First-principles data

- Sn2GeSi (P3m1), neutral H interstitial, under -0.75% of biaxial strain in the (0001) plane, 36-atom cell, from the pure elements: PET-MAD-S 1.6 (machine-learned potential) formation enthalpy 0.89 eV
- Al1 Lu4 Nb1 O10 (Cc, no. 9), neutral V_{O} center (site 4 of 10), 32-atom cell, from the pure elements: SevenNet-l3i5 (machine-learned potential) formation enthalpy 6.15 eV